When an O atom (of a hydroxyl; neighbours Ga at 1.87 Å (which has 4 O), Ga at 1.95 Å (5 O); H at 1.002 Å; 1.0 Å from the defect) at interstitial H (charge +1; as a hydroxyl; nearest metals Ga at 2.4 Å, Ga at 2.4 Å, Ga at 2.7 Å, Ga at 2.7 Å and Ga at 2.7 Å) in amorphous form of Ga₂O₃ is calculated with LAK ΔSCF on r²SCAN geometries (remark: a learned potential made the glass; without the cell's charged background, about 0.2 eV higher per unit of positive charge), the O 1s XPS binding energy shift vs. the mean over O atoms in the defect-free film is 1.12 eV. We ran transition-state theory on rev-vdW-DF2//r²SCAN+rVV10 on MoO2Cl2 adsorbed on a full inhibitor layer of benzenethiol (bound by PhSH + OH* → C6H5S* + H2O; 2.7 per nm²), less one molecule per cell, on amorphous Al₂O₃ with 7.2 OH/nm² (1.11 nm² surface unit cell, gas-phase pressure of 10 Pa) (remark: not checked against measurements; one patch of a glass that a learned potential made; the slab has a lower form; with estimated vibrations) and found that its log10 of the equilibrium fractional coverage by the intact molecule at 400 °C, ignoring reactions is -5.3.